Computed values

1. [Fe(H2O)6]³⁺(aq) + F⁻(aq) ⇌ [FeF(H2O)5]²⁺(aq) + H2O: r2SCAN-D4/SMD//B3LYP-D4 with 12 explicit outer waters (remark: the same calculation in ωB97M-V/SMD missed its lab check; the method's mean absolute error on like measurements is 1.9 log units) log10 of the stability constant at 25 °C 3.2
2. reaction [Zn(H2O)6]²⁺ + C2H4NO2⁻ ⇌ [Zn(C2H4NO2)(H2O)4]⁺ + 2 H2O in aqueous solution, ligand, in any protonation state: acetohydroxamate: DLPNO-CCSD(T)/CBS//B3LYP-D4 plus ωB97M-V/SMD solvation with no outer waters (remark: the same calculation in ωB97M-V/SMD missed its lab check; the method's mean absolute error on like measurements is 9.5 log units) log10 of the stability constant at 25 °C 17.3
3. conversion of [Co(H2O)6]²⁺ to dissolved [Co(C3H2O4)(H2O)4] in water with uptake of one C3H2O4²⁻ and loss of 2 H2O, ligand, in any protonation state: malonate: PBE0-D3(BJ)/SMD//B3LYP-D4 with no outer waters (remark: the same calculation in ωB97M-V/SMD missed its lab check; the method's mean absolute error on like measurements is 8.8 log units) log10 of the stability constant at 25 °C 13.0
4. formation of [Sc(HO2)2(H2O)4]⁺ from [Sc(HO2)(H2O)5]²⁺ and HO2⁻ with release of H2O in aqueous solution, ligand, in any protonation state: peroxide: LC-ωPBE-D3(BJ)/SMD//B3LYP-D4 with no outer waters (remark: the same calculation in ωB97M-V/SMD missed its lab check; the method's mean absolute error on like measurements is 8.8 log units) log10 of the stability constant at 25 °C 14.1
5. reaction [Au(NH3)3(H2O)]³⁺ + NH3 ⇌ [Au(NH3)4]³⁺ + H2O in aqueous solution: r2SCAN-D4/SMD//B3LYP-D4 with 12 explicit outer waters (remark: the same calculation in ωB97M-V/SMD missed its lab check; the method's mean absolute error on like measurements is 1.9 log units) log10 of the stability constant at 25 °C 7.5
6. formation of [Ni(H2PO2)(H2O)5]⁺ from [Ni(H2O)6]²⁺ and H2PO2⁻ with release of H2O in aqueous solution, ligand, in any protonation state: hypophosphite: PBE0-D3(BJ)/SMD//B3LYP-D4 with no outer waters (remark: the same calculation in ωB97M-V/SMD missed its lab check; the method's mean absolute error on like measurements is 8.8 log units) log10 of the stability constant at 25 °C 6.9
7. the aqueous equilibrium [In(H2O)6]³⁺ + Cl⁻ ⇌ [InCl(H2O)5]²⁺ + H2O: ωB97M-V/C-PCM//B3LYP-D4 with no outer waters (remark: the same calculation in ωB97M-V/SMD missed its lab check) log10 of the stability constant at 25 °C 16.6
8. complexation reaction [ZnCl2(H2O)2] + Cl⁻ ⇌ [ZnCl3(H2O)]⁻ + H2O in aqueous solution: r2SCAN-D4/SMD//B3LYP-D4 with 12 explicit outer waters (remark: the same calculation in ωB97M-V/SMD missed its lab check; the method's mean absolute error on like measurements is 1.9 log units) log10 of the stability constant at 25 °C -2.5